Computed values

tetragonal MnFeNi6 [P4/mmm, tetragonal] was studied in PBEsol, where its lowest principal resistivity ρ_min at 300 K (phonon scattering only) equals 2.98 μΩ·cm, its average phonon-limited current spin polarization equals 84 %, its magnitude of the average transport spin polarization (electron–phonon scattering only) equals 84 % and its highest spin polarisation of the phonon-limited conductivity along any direction equals 85 %.

orthorhombic Ni2GaGe [Pmm2, orthorhombic] (spin-orbit: if heavy) was studied in r2SCAN, where its lowest principal resistivity ρ_min at 300 K (phonon scattering only) equals 6.28 μΩ·cm, its ratio of the largest to the smallest principal resistivity equals 6.75, its electrical resistivity due to phonon scattering at 77 K in the Ziman approximation, using r2SCAN with any correction for spin-orbit interaction equals 2.19 μΩ·cm, its temperature coefficient of the phonon-limited resistivity at 300 K (r2SCAN, with any spin-orbit correction) equals 0.365 % per K, its electron transport relaxation time τtr at 300 K (Drude model, r2SCAN, incl. any SOC correction) equals 15.7 fs and its Drude plasma frequency from r2SCAN, SOC-corrected where applicable equals 4.65 eV.

tetragonal NaCa2Ga2N2F [I4/mmm, tetragonal] (spin-orbit: if heavy) was studied in r2SCAN, where its lowest principal resistivity ρ_min at 300 K (phonon scattering only) equals 11.12 μΩ·cm, its ratio of the largest to the smallest principal resistivity equals 2318, its electrical resistivity due to phonon scattering at 77 K in the Ziman approximation, using r2SCAN with any correction for spin-orbit interaction equals 2.70 μΩ·cm, its temperature coefficient of the phonon-limited resistivity at 300 K (r2SCAN, with any spin-orbit correction) equals 0.373 % per K, its electron transport relaxation time τtr at 300 K (Drude model, r2SCAN, incl. any SOC correction) equals 22.7 fs and its Drude plasma frequency from r2SCAN, SOC-corrected where applicable equals 3.60 eV.

Within r2SCAN, rhombohedral Ti4Ag9C3 [R-3m, rhombohedral] is found to have a lowest principal resistivity ρ_min at 300 K (phonon scattering only) of 6.74 μΩ·cm, a ratio of the largest to the smallest principal resistivity of 4.04, a phonon-limited resistivity at 77 K from the Ziman formula (r2SCAN) of 1.33 μΩ·cm, a temperature coefficient of resistivity (TCR) due to electron-phonon scattering at 300 K, calculated with r2SCAN of 0.399 % per K, a r2SCAN Drude scattering time τ at 300 K of 24.4 fs and a r2SCAN plasma frequency of 4.72 eV.